DFT results

Rb2AgCrCl6 (Fm-3m), neutral Ag-on-Cr antisite, 40-atom cell by r2SCAN+rVV10 -> maximum atom-resolved spin moment 2.831 μ_B
BrCrSe (Pmmn) by HSE06 hybrid DFT -> maximum atom-resolved spin moment 3.142 μ_B
AlC8Co2FeMn4 (C2) by HSE06 hybrid DFT (remark: doubtful) -> maximum atom-resolved spin moment 3.237 μ_B, formation energy referenced to the I-4 phases of Mn2FeCoC4 and Mn2AlCoC4 15.77 meV/atom
Cr2GeO6Zn (R3) by r2SCAN+rVV10 -> maximum atom-resolved spin moment 2.606 μ_B
Ba3O5Si (I4/mcm), Ru dopant on a Si site (Ru_{Si}), sublattice concentration 1/4 by DFT (PBEsol) (remark: doubtful: differences from other cells or methods may come from unequal k-meshes, smearings or other settings) -> maximum atom-resolved spin moment 0.903 μ_B
Se8Sn3V (P-3m1) by HSE06+D3(BJ) -> maximum atom-resolved spin moment 1.853 μ_B
HfTiSi2O8 (Cm), neutral O vacancy (site 2 of 8), 36-atom cell by r2SCAN meta-GGA (remark: doubtful) -> maximum atom-resolved spin moment 0.362 μ_B
Na2Li2IrO4 (C2/m) by HSE06 hybrid DFT -> maximum atom-resolved spin moment 0.652 μ_B
AuMnO3(100) (P21/m), 13.3 Å slab by LDA+U (remark: not the ground state) -> maximum atom-resolved spin moment 3.796 μ_B
MgMnO6Sc2(11-20) (R-3), 7.9 Å slab by HSE06 hybrid DFT -> maximum atom-resolved spin moment 2.736 μ_B
Ruddlesden–Popper NaO4PrTi by HSE06 hybrid DFT -> maximum atom-resolved spin moment 1.861 μ_B
Mn2O6Ti(10-10) (P-31m), 4.1 Å slab by HSE06 hybrid DFT (remark: not the ground state) -> maximum atom-resolved spin moment 2.943 μ_B